| crystal | space group | method | calculated smallest direct gap [eV] | measured |
|---|---|---|---|---|
| C18H15ClF3NO | P1 | HSE06+D3(BJ) | 4.582 | - |
| cristobalite-type PNO | I212121 | GGA-PBEsol | 5.567 | - |
| Au3PSe4 | Pmn21 | PBE0 | 2.169 | - |
| CsCl-type CsBr | Pm-3m | GW (G0W0 from HSE06) | 7.182 | band gap = 7.3 eV (CsCl type, mostly low-temperature values) |